DFT results

compound	system	method	indium-115 quadrupole coupling constant eQV_zz/h [MHz]	local spin population from Voronoi analysis [electrons]
bixbyite indium oxide	In-site Hg, charge 0, spin 1/2, on the In site with 6 O at a mean 2.19 Å, about C2 symmetry, nucleus: In with 6 O at 2.13 to 2.23 Å, 2.21 Å from the atom with the most spin, mean of 2 alike	PBEsol on HSE06 geometries	113	0.000